[DFT (PBEsol)] W3Ge (space group Pm-3n), neutral W-on-Ge antisite, 32-atom cell, W-rich: formation enthalpy = 0.73 eV
[DFT (PBEsol)] Ba2Sr2P2O (space group I4/mmm): second-order elastic constant C44 = 21.59 GPa, Poisson's ratio (Voigt–Reuss–Hill average) = 0.250, longitudinal acoustic velocity (polycrystalline average) = 4.501 km/s, polycrystalline transverse sound velocity = 2.598 km/s, Debye temperature from elastic constants = 284.2 K, hole effective mass (harmonic mean over directions) = 0.260 m₀
[r²SCAN+rVV10] Ni3Ga2Al (space group P4/mmm), (110) surface, 4.0 Å film: surface energy = 1.68 J/m2
[r²SCAN+SOC] NbRhPtPd (space group I-4m2), neutral Nb-on-Pd antisite (Nb_Pd), 32 atoms per supercell, pure elements as reference: formation enthalpy = -0.16 eV
[r2SCAN meta-GGA] stannite Cu2CdSnTe4, Ti substituting for Cd (Ti_Cd), substituted fraction x = 1/4: a = 6.252 Å, c-axis length = 12.36 Å, ⟨d_NN⟩ (dopant site, 4-fold coordination) = 2.668 Å, relative variation of the volume per atom = -0.152 %
[HSE06 hybrid DFT] Rb2NaRhBr6 (space group P-3m1): calculated energy band gap = 3.16 eV
[SevenNet-l3i5 (machine-learned potential)] Nb7WCo16 (space group P-43m): average volume per atom = 12.7 Å³/atom
[DFT (PBEsol)] VSn2, (0001) slab, ~7 Å thick, outermost Sn replaced by Ge: average nearest-neighbor distance = 2.664 Å, separation of the outermost nuclei along the surface normal = 4.657 Å, distance from a substituent to the closest unsubstituted atom of the slab = 2.672 Å
[r2SCAN meta-GGA] BaFeRhP2 (space group I-4m2), (1 0 0) surface, d_slab = 7.7 Å: average nearest-neighbor distance = 2.453 Å, geometric slab thickness excluding atomic radii = 6.640 Å, shortest interatomic distance = 2.200 Å
[HSE06 hybrid DFT] Co2AgCu (space group R3m), (11-20) surface, d_slab = 6.5 Å (remark: doubtful: the cells may be in different spin or electronic states, so their differences needn't come from the stated change): work function = 4.11 eV
[r2SCAN meta-GGA] V6IrAu (space group Pm-3), neutral Au-on-vanadium antisite (Au_V), simulation box of 32 atoms: average DOS within approximately ±0.4 eV of the Fermi level = 0.976 states/eV per atom
[DFT (PBEsol)] RhCo4Ga5 (space group P4/mmm), (1 1 0) surface, d_slab = 8.2 Å: surface energy = 1.64 J/m2
[HSE06 hybrid DFT] CoCu3 (space group C2/m), (0 1 0) surface, d_slab = 3.7 Å: average DOS within approximately ±0.2 eV of the Fermi level = 0.264 states/eV per atom, spin polarization near E_F = -1.39 %, largest on-site spin moment = 2.024 μ_B
[HSE06 hybrid DFT] SrCu2As2 (space group P4/nmm), (100) surface, 6.4 Å film: average DOS within approximately ±0.2 eV of the Fermi level = 0.341 states/eV per atom
[DFT (PBEsol)] Cs3RbRhO4 (space group Cm): heat of formation = -1.19 eV atom⁻¹
[r2SCAN meta-GGA] SrSnS2 (space group Cm), (0 1 0) surface, d_slab = 11.7 Å: valence band maximum below the vacuum level = 4.03 eV
[r²SCAN+D3(BJ)] Sr3IrN3 (space group P63/m), C substituting for N, 1 in 12: ΔE_sub = 1.49 eV
[r2SCAN meta-GGA] Ag2NiGaF8 (space group Cmmm), (010) surface, 11.1 Å film: surface energy = 0.19 J/m2
[MS-B86bl] CaTi2N3 (space group Immm), (0 1 0) surface, d_slab = 10.3 Å: average DOS within approximately ±0.2 eV of the Fermi level = 0.349 states/eV per atom
[optB88-vdW] MgAgAs-type TiPtGe, Pd substituting for Ge (Pd_Ge), substituted fraction x = 1/8: calculated largest energy gap near the Fermi level = 0.290 eV, calculated highest occupied to lowest unoccupied eigenvalue gap = 0.000 eV
[r2SCAN meta-GGA] MgHg2Se3 (space group Imm2), (100) surface, 10.8 Å film: valence band maximum below the vacuum level = 5.84 eV
[PET-MAD-S 1.6 (machine-learned potential)] Sr4AuGa (space group P4/mmm), (1 1 0) surface, d_slab = 10.9 Å: surface energy = 0.50 J/m2
[mBEEF] Ca2RhAl3 (space group R-3m), neutral missing Rh atom (V_Rh), 24 atoms per supercell, pure elements as reference (remark: doubtful: it includes the strain energy of another functional's geometry): formation enthalpy = 2.42 eV
[rev-vdW-DF2] Cs2AgCl7 (space group C2/m), neutral Cl vacancy (4-fold site), 30-atom cell, from the pure elements (remark: doubtful: it includes the strain energy of another functional's geometry): formation enthalpy = 1.31 eV